Computed values

| compound | symmetry | theory | remark | result |
|---|---|---|---|---|
| Sr(0001) [P63/mmc] grown on LuNiSb(110) [F-43m] | - | r2SCAN+rVV10 | - | shortest distance across 2.87 Å; interface dipole -1.06 eV |
| R-3c RhF3(01-12) on P63mc ZnO(10-10) | - | r2SCAN+rVV10 | - | work of separation 1.38 J/m²; shortest distance across 1.92 Å; interface dipole 2.11 eV |
| Cmcm Pd3S(001) on I4/mcm V5Si3(110) | - | r2SCAN+rVV10 | - | work of separation 4.19 J/m²; shortest distance across 2.22 Å; contact potential 1.30 eV |
| film of BaCu2O2(001) [I41/amd] on CaCd2Sb2(0001) [P-3m1] | - | r2SCAN+rVV10 with HSE06 band edges | - | valence offset (film less substrate) -1.21 eV; conduction offset (film less substrate) 0.795 eV |
| Ag(110) [Fm-3m] grown on CaPtO3(110) [Cmcm] | - | r2SCAN+rVV10 | this method failed a lab check: work of separation | work of separation 2.01 J/m² |
| Ag2BaGeS4(001) [I-42m] grown on KCl(100) [Fm-3m] | - | r2SCAN+rVV10 | - | work of separation 0.258 J/m²; shortest distance across 3.08 Å; interface dipole 0.989 eV |
| monolayer ZrSe2 on CuZn(110) | - | r2SCAN+rVV10 with HSE06 band edges | this method failed a lab check: a barrier's change between two contacts, against spectra | electron barrier 0.248 eV; hole barrier 0.794 eV |
| film of PbI2(0001) [P63mc] [4H polytype] on RbLaSe2(0001) [R-3m] | - | r2SCAN+rVV10 with HSE06 band edges | - | valence offset (film less substrate) -2.90 eV; conduction offset (film less substrate) -3.57 eV |
| Pm-3m RuAl(111) on R-3m Bi2Te2Se(0001) | - | r2SCAN+rVV10 | this method failed a lab check: work of separation | work of separation 2.63 J/m² |
| Ia-3 La2O3(110) on P-4m2 AlInAs2(100) [zincblende (110)], fit 2 | - | r2SCAN+rVV10 with HSE06 band edges | - | valence offset (film less substrate) -2.73 eV; conduction offset (film less substrate) 0.785 eV |
| P-43m Cu3VSe4(100) on F-43m BN(100) | - | r2SCAN+rVV10 with HSE06 band edges | - | valence offset (film less substrate) 0.869 eV; conduction offset (film less substrate) -3.23 eV |
| film of KNdS2(0001) [R-3m] on TbPO4(100) [I41/amd] | - | r2SCAN+rVV10 with HSE06 band edges | 4f levels left out | valence offset (film less substrate) 5.90 eV; conduction offset (film less substrate) 1.07 eV |
| GdSb(100) [Fm-3m] grown on BeO(10-10) [P63mc] | - | r2SCAN+rVV10 | - | shortest distance across 2.43 Å; interface dipole 0.512 eV |
| Ho2O2Se(0001) [P-3m1] grown on Ca4As2O(001) [I4/mmm] | - | r2SCAN+rVV10 | - | work of separation 0.856 J/m²; shortest distance across 2.28 Å; interface dipole 0.0732 eV |
| AlN(0001)B [P63mc] grown on SrMg2N2(0001) [P-3m1], coincidence cell 2 | - | r2SCAN+rVV10 | - | work of separation 3.56 J/m²; shortest distance across 1.89 Å; interface dipole 5.25 eV |
| Al2BiSb | I-42d | r2SCAN+rVV10 | - | magnetic moment 0.00 μB per atom |
| β-AlGaO3–β-AlxIn1−xGaO3 (x = 0.75) heterointerface grown on β-Ga2O3(010) | - | a dielectric-dependent hybrid + SOC | this method failed a lab check: barrier for holes | hole barrier from the first layer into the second -0.0256 eV |
| NiAl(110) [Pm-3m] grown on Ag3AsSe3(11-20) [R3c] | - | r2SCAN+rVV10 | this method failed a lab check: work of separation | work of separation 1.42 J/m² |
| V3B4(001) [Immm] grown on RbYS2(10-14) [R-3m], coincidence cell 2 | - | r2SCAN+rVV10 | this method failed a lab check: work of separation | work of separation 1.37 J/m² |
| 1L MoSSe (Se side down)/Sb(01-12) | - | r2SCAN+rVV10 with HSE06 band edges | this method failed a lab check: a barrier's change between two contacts, against spectra | electron barrier 0.708 eV; hole barrier 1.24 eV |
| YSi2(001) [I41/amd] grown on ZrGeTe4(010) [Cmc21] | - | r2SCAN+rVV10 | this method failed a lab check: work of separation | work of separation 0.323 J/m² |
| film of FeAs2(010) [Pnnm] on ZnO(11-20) [P63mc] | - | r2SCAN+rVV10 with HSE06 band edges | - | valence offset (film less substrate) 1.60 eV; conduction offset (film less substrate) 0.405 eV |
| 1L-MoxW1−xTe2 (x = 0.75)/1L-WSeS | - | r2SCAN+rVV10 with HSE06 band edges | - | electron barrier from the lower sheet into the upper 0.271 eV |
| Zn0.25Mg0.75S0.9375Se0.0625–Ge heterointerface grown on Ge(110) | - | HSE06 + SOC | - | hole barrier from the first layer into the second -2.83 eV; computed first layer's gap 3.88 eV; computed second layer's gap 0.716 eV |
| Ta3N5(001) [Cmcm] with a Ni3S2(10-11) [R32] overlayer | - | r2SCAN+rVV10 with HSE06 band edges | this method failed a lab check: a barrier's change between two metals on one substrate | electron barrier 1.21 eV; hole barrier 1.02 eV |
| Pt(111) [Fm-3m] grown on Te4O9(0001) [R-3] | - | r2SCAN+rVV10 | - | shortest distance across 2.35 Å; interface dipole 1.55 eV |
| PrCd(110) [Pm-3m] grown on KNdTe2(10-14) [R-3m] | - | r2SCAN+rVV10 | this method failed a lab check: work of separation | work of separation 0.818 J/m² |
| 1L-SnSe2/1L-BiI3 | - | r2SCAN+rVV10 with HSE06 band edges | this method failed a lab check: barrier for holes | hole barrier from the lower sheet into the upper -0.313 eV |
| CoSi(110) [P213] grown on As2Se3(010) [P21/c] | - | r2SCAN+rVV10 | this method failed a lab check: work of separation | work of separation 0.821 J/m² |
| Cu2SrS2 | I41/amd, No. 141 | hybrid DFT (HSE06) | - | computed band gap 3.07 eV |
| film of SrSe(100) [Fm-3m] on BiSe2(100) [C2/m] | - | r2SCAN+rVV10 with HSE06 band edges | - | valence offset (film less substrate) -0.227 eV; conduction offset (film less substrate) 1.77 eV |
| interface between HfSi and SiGe(100) | - | DFT (r2SCAN) | - | interface energy 1.69 J/m² |